Computed values

crystal  space group  case  theory  remark  result  experimental value
Zn₅Be₂S₇  #160  (0001) biaxial strain, ε = +1%  r2SCAN+rVV10  -  effective mass of electrons 0.26 m_e  -
stannite-type SnHgCu₂Se₄  -  (001) biaxial strain, ε = +2.4%  LDA  -  R at 589 nm 28.68 %; refractive index at 589 nm 2.844; extinction coefficient κ (λ = 589 nm) 1.084; refractive index at 193 nm 1.808; extinction coefficient κ (λ = 193 nm) 2.023  -
zinc indium selenide (ZnIn₂Se₄)  #160  -  HSE06+D3  -  calculated electronic band gap 0.81 eV  ZnIn2Se4 (defect chalcopyrite, I-4): band gap 1.82 eV (photoelectric)
SnCuNiPd  #47  +3.6% shear, axes [001] and [010]  MACE-MPA-0 (machine-learned potential)  without LO-TO splitting  highest phonon wavenumber at q = 0 (without LO–TO splitting) 207 cm-1  -
C₆H₆N₂O₂Te  #2  -  HSE06+D3(BJ)  -  effective mass of electrons 2.23 m_e  -
Zn₅Ag  #216  -  SOGGA  -  E_form 0.02 eV/atom  -
Pt₃CoSc₄  #25  at the lattice parameters of Sc₄CoNi₃  PBEsol  -  N(E) within ~0.2 eV of EF 0.769 states/eV per atom  -
V₂MgO₂F₈  #12  (001) biaxial strain, ε = +2%  PET-OMAD-S+D3(BJ) (machine-learned potential)  -  volume per atom 14.2 Å³/atom  -